Calculated properties

When orthorhombic GeSF2 (space group Cmc2_1) is calculated with r2SCAN+D4, the atomic volume is 20 Å3/atom.
We ran r²SCAN on orthorhombic BiRhO3 (space group Cmcm) and found that its crystallographic density D_x is 9.81 g/cm3 and its energy of cohesion is 4.35 eV per atom.
When hexagonal Pd2Sn (space group P6_3/mmc) (wavelength: 633, thickness: 10) is calculated with PBE, for the best-conducting or the mean polarisation, the energy ħω_pl of the lowest plasma resonance (highest-conductivity or mean polarisation) is 11.70 eV.
We ran r²SCAN on orthorhombic LiRuPdGe (space group Pnma) and found that its magnetic moment per atom is 0.0 μB/atom.